Computed values

* zircon-type hafnium orthosilicate, (Si_Hf + Si_Hf) complex, charge -1, spin 1/2, about C1 symmetry, nucleus: Si with 4 O at 1.60 to 1.68 Å, part of the defect, 2.89 Å from the atom with the most spin: DD-PBE0 on HSE06 geometries (remark: this charge is never the stable one) Voronoi spin population of the atom 0.034 electrons
* surface of dried amorphous SiO₂, with exposed Si atoms under strain and 1.4 free OH per square nanometre, C atom (bonded to 3 H and N; one of 10 alike) of intact adsorbed Ta(NMe2)5, coverage 0.69 per nm²: PBEsol ΔSCF on r2SCAN+rVV10 geometries (remark: its lab check passed, but had no case like this; one small patch, and a learned potential made the glass; the surface is metastable, as it has a lower form; at best metastable, as a reacted form is lower) E_B(C 1s) (adsorbate-free surface E_vac = 0, calibrated to one experimental line) 291.64 eV
* RhSi (space group Pnma), I trapped at a vacancy of Rh, I next to 5 Rh and 5 Si, one Si atom moved from its own site to a site of Rh, including the vacancy's formation, I taken from HI with release of H2, removed Rh referred to the pure element: PBEsol on rescaled r2SCAN geometries (remark: not checked against measurements) solution energy without ZPE correction 5.82 eV, solution energy with zero-point vibrational energy (ZPVE) evaluated at the r2SCAN level 5.85 eV
* In–O bond cleavage in the indium silicate cluster model [In(OH)₃–OSi(OH)₃]⁻ by aqueous HF, 3 further explicit waters, etchant at 1 mol/L, a path on which the metal first binds the new group: ωB97M-V/SMD//B3LYP-D4 (remark: this method missed its lab check; the metal has fewer neighbors than in many solids, so may react far more easily than its film; the metal may hold too few waters; ωB97M-V's barriers on metals are below measured ones; forms with a further bridge, which can be much lower, were left out) Gibbs energy of activation at 25 °C taken as the largest increase from the reactants or any preceding minimum 30.7 kJ mol⁻¹, log10 of the pseudo-first-order Eyring rate constant per bond in s⁻¹ at 25 °C and 1 mol/L etchant 7.4